Calculated properties

| Formula | Case | Functional | Length of the newly formed Si–H bond in the product [angstrom] |
|---|---|---|---|
| Si(100)-(2×1), with one H on each dimer atom | etch step H(g) → H (on the site's neighbour Si), with the surface's Si-Si parted (the first reaction of H• near the Si-Si back bond of (*Si)2(*SiH)SiH; biaxially strained by -2%), 1.14 nm² cell | r²SCAN+rVV10 | 1.52 |